Simulation summary

When an isolated sheet of GeSb$_{2}$SeTe$_{3}$ (in-plane uniaxial ε = +1.2%, ⊥ shortest lattice translation) is calculated with PBEsol (remark: doubtful), the IP is 5.70 eV. When trigonal W-Mo compound WMo$_{2}$ (P-3m1) (+2.4% (0001) biaxial strain) is calculated with r2SCAN, the ε$_{⊥}$ (normal to the (0001) plane) is -1.951 %. When orthorhombic Co-Ni-Ag compound Co$_{2}$NiAg (Pmm2) is calculated with MACE-MPA-0 (machine-learned potential), the bulk modulus B$_{0}$ is 147 GPa. When a sheet of MoSe2 (+1% uniaxial strain along a shortest lattice vector, other dimensions held) is calculated with PBE, the IP is 5.36 eV. We ran PBEsol on monoclinic ordered CdSe$_{0.5}$Te$_{0.5}$ (C2/m) and found that its ⟨d⟩ from the Cd site to its 6 NNs is 2.919 Å. When tetragonal NbP (niobium phosphide) (I4$_{1}$md) is calculated with PBEsol, the minimum optical phonon frequency ω$_{min}$ at the Γ point (imaginary modes negative) is 187.8 cm⁻¹. We ran PBE+D3(BJ) on HfTiSSe3 (P3m1) and found that its enthalpy of formation is -1.30 eV/atom. When B2 NiSi (Pm-3m) is calculated with PBE, the ρ is 6.303 g/cm³, the average nearest-neighbor distance is 2.458 Å, the a-axis length is 2.838 Å and the ⟨d⟩ from the Ni site to its 8 NNs is 2.458 Å. When NiSi (B31 (MnP type), Pnma) is measured, the density is 5.86 g/cm³. When tetragonal ScGaAlN$_{3}$ (scandium gallium aluminum nitride) (I4mm) (+3% strain along the [110] axis, no transverse cell relaxation) is calculated with PBE (remark: doubtful), the CBM effective mass is 0.31 mₑ. We ran r2SCAN on NiCuAl2 (R3m) and found that its calculated VBM–CBM gap is 0.00 eV. We ran PBE on Au4PbSnP4 (Amm2) and found that its ρ is 9.614 g/cm³, its average nearest-neighbor distance is 2.411 Å, its a-axis length is 11.32 Å, its b-axis length is 3.283 Å, its cell length c is 11.51 Å and its first-shell ⟨d⟩ at the Sn site is 2.866 Å. When hexagonal Cu-Al compound CuAl (P-6m2) is calculated with PET-OMAD-S (machine-learned potential) (remark: without LO-TO splitting), the highest Γ-point phonon frequency is 305 cm⁻¹.